DFT results

Task: estimate the r2SCAN result for hexagonal Mg3Ag3Zn2Ga (P-62m).
Answer: interband part of Im ε(ω) at a photon energy of 0.5 eV 140, interband part of Im ε(ω) at a photon energy of 0.75 eV 82, interband part of Im ε(ω) at a photon energy of 1 eV 51, interband part of Im ε(ω) at a photon energy of 1.25 eV 25, interband part of Im ε(ω) at a photon energy of 1.5 eV 27 and interband part of Im ε(ω) at a photon energy of 2 eV 25

Task: estimate the r2SCAN result for La2Mo2Si2C (C2/m).
Answer: interband part of Im ε(ω) at a photon energy of 0.5 eV 34, interband part of Im ε(ω) at a photon energy of 0.75 eV 31, interband part of Im ε(ω) at a photon energy of 1 eV 30, interband part of Im ε(ω) at a photon energy of 1.25 eV 25, interband part of Im ε(ω) at a photon energy of 1.5 eV 24 and interband part of Im ε(ω) at a photon energy of 2 eV 20